Calculated properties

| formula | symmetry | system | functional | remark | cleaving energy [J m⁻²] |
|---|---|---|---|---|---|
| Cu1 O2 Sn1 | P4mm | two-dimensional structure, number of layers: 3 | LDA | doubtful | 0.29 |
| In2 S1 Se1 | P63mc | two-dimensional structure, number of layers: 2 | PBE+D3(BJ) | - | 0.30 |
| Ga3 In3 Se5 Te1 | Cm | two-dimensional structure, number of layers: 2 | MACE-MPA-0+D3(BJ) (machine-learned potential) | - | 0.29 |
| Al2 Se1 Te1 | R3m | two-dimensional structure, number of layers: 2 | PBE+D3(BJ) | - | 0.29 |
| Cl3 V1 | R-3 | two-dimensional structure, number of layers: 2 | PBE+D3(BJ) | - | 0.24 |
| orthorhombic PdS2 | Pbca | two-dimensional structure, number of layers: 2 | rVV10 | - | 0.51 |
| Bi1 Sb1 Se1 Te2 | R3m | two-dimensional structure, 1-layer | PBE+D3(BJ) | - | 0.45 |
| Sb2 Sn1 Te4 | R-3m | two-dimensional structure, number of layers: 2 | rev-vdW-DF2 | doubtful | 0.38 |